{"formula": "Ta–La–O glass (20.4 at.% Ta, 11.5 at.% La and 68.2 at.% O)", "xc": "r2SCAN+rVV10", "remark": "a learned potential made the glass; this method failed its lab check; its conductivities tend to be low", "thermal conductivity at 100 K from Allen-Feldman theory [W/(m·K)]": 0.362, "thermal conductivity at 150 K from Allen-Feldman theory [W/(m·K)]": 0.472, "thermal conductivity at 200 K from Allen-Feldman theory [W/(m·K)]": 0.551, "thermal conductivity at 250 K from Allen-Feldman theory [W/(m·K)]": 0.608, "thermal conductivity at 400 K from Allen-Feldman theory [W/(m·K)]": 0.702, "thermal conductivity at 500 K from Allen-Feldman theory [W/(m·K)]": 0.732}
{"formula": "Hf–Ba–La–O glass (15.8 at.% Hf, 13.4 at.% Ba, 10.3 at.% La and 60.5 at.% O)", "xc": "r2SCAN+rVV10", "remark": "a learned potential made the glass; this method failed its lab check; its conductivities tend to be low", "thermal conductivity at 100 K from Allen-Feldman theory [W/(m·K)]": 0.356, "thermal conductivity at 150 K from Allen-Feldman theory [W/(m·K)]": 0.457, "thermal conductivity at 200 K from Allen-Feldman theory [W/(m·K)]": 0.526, "thermal conductivity at 250 K from Allen-Feldman theory [W/(m·K)]": 0.573, "thermal conductivity at 400 K from Allen-Feldman theory [W/(m·K)]": 0.643, "thermal conductivity at 500 K from Allen-Feldman theory [W/(m·K)]": 0.664}
{"formula": "amorphous Si88Zr12 oxynitride with 78% N", "xc": "r2SCAN+rVV10", "remark": "a learned potential made the glass; this method failed its lab check; its conductivities tend to be low", "thermal conductivity at 600 K from Allen-Feldman theory [W/(m·K)]": 1.48}
{"formula": "AsTeSe glass (atomic ratio As:Te:Se = 25:49:26)", "xc": "r2SCAN+rVV10", "remark": "a learned potential made the glass; this method failed its lab check; its conductivities tend to be low", "thermal conductivity at 600 K from Allen-Feldman theory [W/(m·K)]": 0.134}